Calculated properties

orthorhombic Co2Fe2MnSc in Imm2 by DFT (r2SCAN) => density of states within about 0.4 eV of the Fermi energy 0.440 states/eV per atom, spin polarisation in the vicinity of the Fermi level -43.54 %, maximum phonon frequency at Γ (simulation cell) 367.2 1/cm, largest local spin magnetic moment μ_spin 3.806 μB, mixing energy relative to ScMnFe4 and ScMnCo4 in the F-43m structure -89.75 meV per atom
tetragonal GaInS4Zn in I-4 by hybrid DFT (HSE06) => mass per unit volume 3.948 g/cm3, mean NN distance 2.329 Å, unit-cell edge length a 5.354 Å, lattice parameter c 11.10 Å, mean interatomic distance between sulfur and its 3 nearest neighbouring atoms 2.376 Å; vs measured: a = 5.3, c = 10.5 Å (defect chalcopyrite)
HfSn2Se5Te in Cm by rVV10 => density of states within about 0.2 eV of the Fermi energy 0.304 states/eV per atom, Hill-averaged shear modulus GH 12.43 GPa, modulus of elasticity (Hill average) 32.89 GPa, Poisson's ratio (Hill) 0.323
triclinic CuGaHg2S2Te2 in P1 by DFT-PBEsol => volume 26 Å^3/atom